Calculated properties

compound, space group, case, theory, result
Sc2CoAlGe, #12, -, LDA, density of states within about 0.2 eV of the Fermi level 0.729 states/eV per atom
Co3PdNi4, Cm, -, PBEsol, volume 11.0 Å³ per atom
V2CrRuN4, #156, -3.6% uniaxial deformation along [1-100], PBEsol, "density of states within about 0.2 eV of the Fermi level 0.581 states/eV per atom; energy relative to the unstrained cell 18.72 meV/atom; uniaxial stress, positive in tension -19.69 GPa"
Hg3SbI3, #6, -, mBJ, hole mass (harmonic mean over directions) 0.153 m_e